First-principles data

With r²SCAN on HSE06 geometries, we obtain for the N–Ba complex (N(O)–Ba(Hf)) in monoclinic HfO₂ (charge +2, spin 1/2, on the O site with 3 Hf at a mean 2.08 Å, about C1 symmetry, nucleus: O with 3 Hf at 2.06 to 2.10 Å, 2.53 Å from the atom with the most spin) (remark: in a test radical the isotropic part was over 25% off the all-electron value) an isotropic hyperfine interaction with the oxygen-17 nucleus of -7.36 MHz and a ¹⁷O anisotropic hfi parameter (A∥ − a)/2 of -4.81 MHz.